DFT results

Crystal	Functional	Result
I4/mmm Y2BiO2(101) on P-3m1 Tm2O2S(01-11)	r2SCAN+rVV10	minimum atom–atom distance between film and substrate 2.16 Å; interface dipole -0.580 eV
MoO2 (100) [P4_2/mnm]/BAs (110) [F-43m] stack	r2SCAN+rVV10	minimum atom–atom distance between film and substrate 1.39 Å; interface dipole 1.09 eV
CuAu3 (100) [Pm-3m]/AgLaOS (102) [P4/nmm] stack	r2SCAN+rVV10	minimum atom–atom distance between film and substrate 1.94 Å; interface dipole 0.857 eV
Pd2Si (10-10) [P-62m]/AlGaAs2 (100) [P-4m2] [zincblende (110)] stack	r2SCAN+rVV10	minimum atom–atom distance between film and substrate 2.39 Å; interface dipole -0.0616 eV
Ag (110) [Fm-3m]/MgI2 (0001) [P-3m1] stack	r2SCAN+rVV10	minimum atom–atom distance between film and substrate 3.08 Å; interface dipole 0.951 eV
SiO2 (100) [P4_12_12]/Sc4C3 (110) [I-43d] stack, coincidence cell 2	r2SCAN+rVV10	minimum atom–atom distance between film and substrate 1.77 Å
Ta (100) [Im-3m]/CaSe (100) [Fm-3m] stack	r2SCAN+rVV10	minimum atom–atom distance between film and substrate 2.72 Å; interface dipole 1.43 eV
Ag (100) [Fm-3m]/AgScO2 (01-12) [R-3m] stack	r2SCAN+rVV10	minimum atom–atom distance between film and substrate 2.37 Å; interface dipole 0.319 eV
Fm-3m Ir2P(100) on I4/mmm Ba3In2O6(001)	r2SCAN+rVV10	minimum atom–atom distance between film and substrate 1.91 Å; interface dipole 2.26 eV
ZrB12 (111) [Fm-3m]/TlSbTe2 (01-12) [R-3m] stack, coincidence cell 2	r2SCAN+rVV10	minimum atom–atom distance between film and substrate 2.21 Å; interface dipole 1.21 eV
Fm-3m Al(111) on I4/mcm KInTe2(100)	r2SCAN+rVV10	minimum atom–atom distance between film and substrate 2.77 Å; interface dipole -0.0835 eV
Cu (100) [Fm-3m]/Bi2MgO6 (100) [P4_2/mnm] stack	r2SCAN+rVV10	minimum atom–atom distance between film and substrate 1.92 Å; interface dipole -1.23 eV
Rh (100) [Fm-3m]/LiF (100) [Fm-3m] stack	r2SCAN+rVV10	minimum atom–atom distance between film and substrate 2.50 Å; interface dipole 1.89 eV
C2/m Ni3Sn4(20-1) on P63/mmc ScAl3C3(0001)	r2SCAN+rVV10	minimum atom–atom distance between film and substrate 2.22 Å; interface dipole 2.61 eV
TiAl3 (001) [I4/mmm]/GeTe (100) [Fm-3m] stack	r2SCAN+rVV10	minimum atom–atom distance between film and substrate 2.64 Å; interface dipole 0.119 eV
YbPd (111) [Pm-3m]/CdS (0001)A [P6_3mc] stack	r2SCAN+rVV10	minimum atom–atom distance between film and substrate 2.40 Å; interface dipole -1.05 eV
CoSi (100) [P2_13]/Sr2ZnN2 (001) [I4/mmm] stack	r2SCAN+rVV10	minimum atom–atom distance between film and substrate 1.74 Å; interface dipole 3.05 eV
PtSe2 (0001) [P-3m1]/CaTe (100) [Fm-3m] stack	r2SCAN+rVV10	minimum atom–atom distance between film and substrate 3.43 Å; interface dipole 0.479 eV
P4/mmm TiAlN2(001) [rock salt (100)] on F-43m ScAuSn(110), fit 2	r2SCAN+rVV10	minimum atom–atom distance between film and substrate 2.49 Å; interface dipole -2.62 eV
Fm-3m Au(111) on P-3c1 Mg4Nb2O9(0001)	r2SCAN+rVV10	minimum atom–atom distance between film and substrate 2.82 Å; interface dipole 1.20 eV
Au (100) [Fm-3m]/ScPtSb (100) [F-43m] stack	r2SCAN+rVV10	minimum atom–atom distance between film and substrate 2.72 Å; interface dipole 1.15 eV
GeTe (11-20) [R3m]/SiO2 (100) [I-42d] stack	r2SCAN+rVV10	minimum atom–atom distance between film and substrate 1.81 Å
C (0001) [P6_3/mmc]/BeSe (100) [F-43m] stack, coincidence cell 3	r2SCAN+rVV10	minimum atom–atom distance between film and substrate 3.37 Å; interface dipole -0.432 eV
Au (111) [Fm-3m]/AlPO4 (0001) [P3_121] stack	r2SCAN+rVV10	minimum atom–atom distance between film and substrate 2.33 Å; interface dipole -1.79 eV
IrO2 (110) [P4_2/mnm]/Cu2ZnSiS4 (110) [Pmn2_1] stack	r2SCAN+rVV10	minimum atom–atom distance between film and substrate 1.91 Å; interface dipole 1.07 eV
V5Si3 (100) [I4/mcm]/SrCaGe (100) [Pnma] stack	r2SCAN+rVV10	minimum atom–atom distance between film and substrate 2.52 Å; interface dipole 1.87 eV
MgAg (110) [Pm-3m]/Mg2PN3 (100) [Cmc2_1] stack	r2SCAN+rVV10	minimum atom–atom distance between film and substrate 2.11 Å; interface dipole 1.55 eV
Al (111) [Fm-3m]/MoS2 (0001) [R3m] stack	r2SCAN+rVV10	minimum atom–atom distance between film and substrate 2.80 Å; interface dipole -0.670 eV
MoP (10-10) [P-6m2]/HfO2 (100) [Pca2_1] stack	r2SCAN+rVV10	minimum atom–atom distance between film and substrate 1.66 Å; interface dipole 0.805 eV
P63/mmc Mg(0001) on P-3m1 HfSe2(0001)	r2SCAN+rVV10	minimum atom–atom distance between film and substrate 2.76 Å; interface dipole -1.20 eV
MoO2 (100) [P4_2/mnm]/GaN (10-10) [P6_3mc] stack	r2SCAN+rVV10	minimum atom–atom distance between film and substrate 1.91 Å; interface dipole 1.08 eV
CrO2 (100) [P4_2/mnm]/CaS (100) [Fm-3m] stack	r2SCAN+rVV10	minimum atom–atom distance between film and substrate 2.32 Å; interface dipole 1.49 eV